Q: What does r²SCAN give for ScNb2Mn9 in C2/m?
A: The magnetic moment is 0.00 μ_B/atom.